Computed values

gas-phase silylation MoHCp(CO)3 + SiH4 → MoH(SiH3)(CO)3 + CpH | ωB97X-D3(BJ) | length of the first reactant's molybdenum–carbon bond undergoing reaction: 2.31 Å | BO_Mayer(Mo–C) of the reacting bond in reactant 1: 1.96 | Hirshfeld partial charge on the Mo atom of the first reactant: 0.30 e | R_H–Si (reacting bond in reactant 2): 1.48 Å | H-Si Mayer BO (reacting bond, reactant 2): 0.96